Computed values

r2SCAN run on orthorhombic V3W2Os3 (Pmm2) finished: magnetic moment per atom = 0.00 μB per atom
PBE run on KNaS (Pnma) finished: magnetic moment per atom = 0.00 μB per atom
PBE run on tetragonal TmScPt6B2 (P4mm) (remark: 4f moments left out) finished: magnetic moment per atom = 0.00 μB per atom
r2SCAN run on hexagonal LaPt (P63/mmc) finished: magnetic moment per atom = 0.00 μB per atom
r2SCAN run on RbIn2Sn2As5 (P-4m2) finished: magnetic moment per atom = 0.00 μB per atom
r2SCAN run on Ba3Al4Ge2 (P-62m) finished: magnetic moment per atom = 0.00 μB per atom
PBE run on cubic In2WO4 (Fd-3m) finished: magnetic moment per atom = 0.00 μB per atom
r2SCAN+rVV10 run on monoclinic Ag2HfTe3 (C2/m) finished: magnetic moment per atom = 0.00 μB per atom
r2SCAN+rVV10 run on orthorhombic BaPdCl4 (Pbcn) finished: magnetic moment per atom = 0.00 μB per atom
r2SCAN run on EuIrSi2 (Cmcm) finished: magnetic moment per atom = 0.00 μB per atom
r2SCAN run on trigonal LiMgAlAs2 (P3m1) finished: magnetic moment per atom = 0.00 μB per atom
r2SCAN run on monoclinic Ca2Fe2RuO8 (C2) (remark: the magnetic order is undecided) finished: magnetic moment per atom = 0.00 μB per atom
r2SCAN run on monoclinic Cs3H2PO3(HPO3) (Cm) finished: magnetic moment per atom = 0.00 μB per atom
r2SCAN+U run on tetragonal CsMn2O4 (I-4) finished: magnetic moment per atom = 1.00 μB per atom
r2SCAN run on Li2VSiO5 (P4/nmm) finished: magnetic moment per atom = 0.00 μB per atom
r2SCAN+rVV10 run on KSnF5 (P4/mmm) finished: magnetic moment per atom = 0.00 μB per atom
r2SCAN+rVV10 run on monoclinic LaSn2IBr6 (P21) finished: magnetic moment per atom = 0.00 μB per atom
r2SCAN+rVV10 run on tetragonal BaMgSnS4 (I-4) finished: magnetic moment per atom = 0.00 μB per atom
rev-vdW-DF2 run on hexagonal LiSnF3 (P63mc) finished: magnetic moment per atom = 0.00 μB per atom
r2SCAN run on trigonal calcium silicon nitride (CaSiN2) (P3121) finished: magnetic moment per atom = 0.00 μB per atom
PBE run on tetragonal potassium alanate (KAlH4) (I41/a) finished: magnetic moment per atom = 0.00 μB per atom
HSEsol run on orthorhombic Cs2PdAs2 (Cmcm) finished: magnetic moment per atom = 0.00 μB per atom
r2SCAN run on Ni3Be8B (R3m) finished: magnetic moment per atom = 0.00 μB per atom
r2SCAN run on double perovskite Sr2CdTeO6 finished: magnetic moment per atom = 0.00 μB per atom
PBE run on La2RuI2 (P-3m1) finished: magnetic moment per atom = 0.00 μB per atom
PBE run on tetragonal Hf2FeCoSb2 (P-4m2) finished: magnetic moment per atom = 0.17 μB per atom
r2SCAN+rVV10 run on Tl2ZnBr4 (Ibam) finished: magnetic moment per atom = 0.00 μB per atom
HSE06 run on Na3AgO2 (Ibam) finished: magnetic moment per atom = 0.00 μB per atom
PBE run on monoclinic Y2Zr4O11 (Cm) finished: magnetic moment per atom = 0.00 μB per atom
r2SCAN+rVV10 run on tetragonal Cu2CdTiTe4 (P-42m) finished: magnetic moment per atom = 0.00 μB per atom
r2SCAN run on cubic Cs3OI (Pm-3m) finished: magnetic moment per atom = 0.00 μB per atom
r2SCAN run on CdSiO3 (C2/c) finished: magnetic moment per atom = 0.00 μB per atom